Simulation summary

Compound & Case & Functional & Bond length C-H [Å] & Bond length C-O [Å] & Shortest bond length C-C [Å] & Longest bond length C-C [Å] & Height above the adsorbate-free surface's top heavy atom [Å] \\
\hline
bare MgO(100) & C atom (bonded to H, O and 2 C) of intact adsorbed iPrOH, coverage 0.71 per nm² & r²SCAN+rVV10 & 1.10 & 1.44 & 1.51 & 1.52 & 3.1 \\